{"compound": "a-GeSe2", "system": "reaction Se-Se + HBr → Se-Br + H-Se of one molecule with one Se-Se bond, at one 2.35 Å bond picked as typical, with the attacked Se bonded to 1 Se and 1 Ge, and the leaving Se to 1 Se and 1 Ge at an angle of 91° to the bond, at the transition state", "method": "r2SCAN+rVV10", "remark": "a learned potential made the glass", "net atomic charge on the attacked Se (Bader) [e]": -0.17, "net atomic charge of the leaving Se from Bader analysis [e]": 0.10, "net atomic charge of the molecule's Br from Bader analysis [e]": -0.60, "Bader charge of the transferred hydrogen [e]": 0.02}